the I-loss channel forming Rh(CO)3⁻ in DEA to gaseous RhI(CO)3 was studied in r2SCAN-D4//ωB97X-D3(BJ) (remark: not checked against measurements), where its 0 K thermochemical threshold energy equals 0.18 eV.

Within rev-vdW-DF2, bilayer MoSe2 (bottom)/MoSSe (top, Se-Mo-S going up) with stacking sequence AbA CaC (site order bottom to top, uppercase = anion, coherently strained layers) (remark: not checked against measurements) is found to have a valence band maximum with respect to the top-surface vacuum level of -6.038 eV and a conduction-band minimum (CBM) measured from the upper-surface vacuum level of -4.830 eV.

CHC adsorbed on Mo(110) precovered with 10.7 O per nm² (1.12 nm² cell) was studied in rev-vdW-DF2 (remark: the layer has a lower arrangement that the search missed), where its q_ads (Bader) equals -0.98 e, its ΔΦ_ads equals 0.03 eV and its top harmonic vibrational frequency of the adsorbed species equals 3107 1/cm.

the reaction Al(CH3CH(CH2)CH3)2(CH2CHCH2)* → Al(CH3CH(CH2)CH3)(CH2CHCH2)* + CH3CH(CH2)CH3* on Al/Rh-terminated RhAl(110) was studied in rev-vdW-DF2 (remark: this method puts whole depositions too far uphill; a bond is so stretched that an adsorbate may be little more than its pieces), where its ΔEr (each adsorbed species calculated separately) equals -0.04 eV.